When gaseous IrO(OH)⁺ (doublet, cation of: hydroxooxoiridium) is calculated with ωB97X-D3(BJ), the zero-point energy is 0.444 eV, the lowest harmonic wavenumber is 41 cm-1 and the highest harmonic wavenumber is 3769 cm-1.
We ran DD-RSH-CAM on ruthenium incorporated on the molybdenum sublattice in 2H-MoS2 (P63/mmc) (remark: less sure for a partly filled d or f shell; a lower state may be missing) and found that its transition level above valence band (0/-1) is 1.16 eV and its transition level below conduction band (0/-1) is 0.31 eV.